Calculated properties

compound, symmetry, case, theory, remark, result
AlB5N6, P-62m, -, r²SCAN+D3(BJ), -, a-axis length 4.513 angstrom; unit-cell parameter c 6.441 angstrom; theoretical density 2.412 g cm⁻³; average nearest-neighbor distance 1.483 angstrom; shortest B–X distance (X in the first shell) 1.409 angstrom; d_max from B to its first coordination shell 1.505 angstrom
Ni6Si2Ge, P-6, at 5 GPa, GGA-PBEsol, "doubtful: the k-mesh, or the interpolation on it, may be too coarse", a-axis length 6.370 angstrom; unit-cell parameter c 2.748 angstrom; d_max from Ni to its first coordination shell 2.748 angstrom
TaTiS3Te, P3m1, at 0.5 GPa, r²SCAN+D3(BJ), -, a-axis length 3.448 angstrom; unit-cell parameter c 12.32 angstrom; theoretical density 5.924 g cm⁻³; average nearest-neighbor distance 2.492 angstrom; average distance from the Ti site to its 3 nearest neighbors 2.373 angstrom
TiCo2Al, P4/mmm, -, GGA-PBEsol, -, a-axis length 4.062 angstrom; unit-cell parameter c 2.898 angstrom; theoretical density 6.691 g cm⁻³; average nearest-neighbor distance 2.495 angstrom